transition-state theory on r²SCAN+rVV10 run on bare TiN(100) slab, reaction Ru(cymene)(chd) → Ru(cymene)* + chd* (Ru(cymene)(chd) = (1,3-cyclohexadiene)(p-cymene)ruthenium) at a full inhibitor layer of butanethiol (bound by BuSH → C4H9S* + ½ H2; 5.6 per nm²), less one molecule per cell,, 1.78 nm² cell, gas at 10 Pa (remark: not checked against measurements; from a constrained structure, not a true saddle; the reference layer relaxed to a lower form; with estimated vibrations) finished: log10 of the prefactor of the reaction from the adsorbed state in s⁻¹ (250 °C) = 12.6, log10 of the rate constant of the reaction from the adsorbed state in s⁻¹ (250 °C) = -70.5
rev-vdW-DF2//r²SCAN+rVV10 run on bare c-TaN(100) (distorted), reaction [C5H4N]* + HfCl4 → Cl* + [C5H4N]HfCl3* at a full inhibitor layer of pyridine (bound by pyridine → C5H4N* + ½ H2; 5.2 per nm²), 1.54 nm² cell (remark: not checked against measurements; from a constrained structure, not a true saddle; the ideal slab's distortion is peculiar to this cell; the reference layer relaxed to a lower form) finished: transition-state energy (relative to the separated reactants) = 3.88 eV
r²SCAN+rVV10 run on amorphous Si3N4 with 4.3 NH2 and 4.3 NH per nm², carrying the product of N-H* + Ru(EtCp)(NC4H4) → N-Ru(EtCp)* + pyrrole, reaction Ru(EtCp)* + H2 → RuH* + EtCpH, 1.16 nm² cell (remark: not checked against measurements; a lower path may exist; its edge-sharing tetrahedra may be unusually reactive; one patch of a glass that a learned potential made; the precursor's own reaction is doubtful; the saddle covers only part of the step; the slab has a lower form) finished: activation barrier (from the adsorbed state) = 0.76 eV, transition-state energy (relative to the separated reactants) = 0.67 eV
r²SCAN+rVV10 run on a-SiO2 (4.1 OH/nm²), reaction [C6H6O3P]* + Ru(tmm)(CO)3 → [C6H6O3P]Ru(tmm)(CO)2* + CO (Ru(tmm)(CO)3 = tricarbonyl(trimethylenemethane)ruthenium) at a full inhibitor layer of phenylphosphonic acid (bound by PhPO3H2 + OH* → PC6H6O3* + H2O; 3.4 per nm²), 1.45 nm² cell (remark: not checked against measurements; an unconfirmed saddle; one patch of a glass that a learned potential made; the slab has a lower form) finished: transition-state energy (relative to the separated reactants) = 1.30 eV, activation barrier (from the adsorbed state) = 1.89 eV